{"compound": "Mn3B4", "space_group": "Immm", "system": "(010) biaxial strain, ε = +1%", "method": "PBEsol", "density of electronic states g(E) within roughly 0.2 eV on either side of the Fermi level [states/eV per atom]": 0.632, "near-EF spin polarization [%]": 18.31, "maximum local spin moment [μ_B]": 1.729, "strain-induced change in total energy [meV atom⁻¹]": 2.385, "⟨σ∥⟩ (tension positive) [GPa]": 4.826, "experiment": "unstrained Mn3B4 (Immm): ordered moment 0.44 μB (powder, for Mn, Mn at 4(g) site, neutron diffraction)"}
{"compound": "Co3Ni", "space_group": "P6_3/mmc", "system": "-1.6% axial strain in the [1-100] direction", "method": "MACE-MPA-0 (machine-learned potential)", "strain-induced change in total energy [meV atom⁻¹]": 2.596, "stress along the uniaxial loading direction (positive for tension) [GPa]": -4.806}
{"compound": "wurtz-stannite copper zinc germanium selenide", "method": "HSE06", "calculated band-gap energy [eV]": 1.05, "experiment": "Cu2ZnGeSe4 (phase not stated): band gap 1.6 eV (direct)"}
{"compound": "MoRuCoAl", "space_group": "Pmmm", "method": "HSEsol", "lowest zone-center optical phonon frequency (negative if imaginary) [cm-1]": 137.5}